First-principles data

TaSiC2 (R3m), neutral Ta vacancy, 28-atom cell by r2SCAN → density of states within about 0.4 eV of the Fermi energy 0.235 states/eV per atom
Co (Fm-3m), (111) surface, 18.3 Å film by RPBE → density of states within about 0.2 eV of the Fermi energy 1.096 states/eV per atom, near-EF spin polarization -71.79 %, maximum site-projected spin moment 1.818 Bohr magnetons
willemite-II Si3N4 (I-43d), C substituting for N, 1 in 16 by PBE0@PBE (remark: doubtful) → calculated widest gap in the density of states around EF 2.974 eV [experiment: undoped Si3N4 (amorphous): band gap = 5.0 eV (298 K)]
monoclinic Pb2Ti2P3F3 (P2/m), C at the P position (site 1 of 2), 1 out of 9 by optB88-vdW → density of states within about 0.4 eV of the Fermi energy 0.416 states/eV per atom
corundum-type indium sesquioxide(0001) surface (R-3c), 9.8 Å thick layer by PBE0@PBE → calculated band gap 3.40 eV [experiment: bulk In2O3 (corundum (α), R-3c): optical gap = 3.7 eV]
monoclinic TaNbO5(010) surface (P21/m), 9.6 Å thick layer by PBE (remark: doubtful: it includes the strain energy of another functional's geometry) → surface energy per unit area 0.69 J m⁻²
LiTi2O4 (I41/amd), neutral Ti vacancy, 28-atom cell, from the pure elements by SevenNet-l3i5 (machine-learned potential) → ΔEf 3.16 eV
cubic CoNi3Si8 (Pm-3m), neutral Si antisite on the Ni site, simulation box of 24 atoms by LDA → density of states within about 0.4 eV of the Fermi energy 0.269 states/eV per atom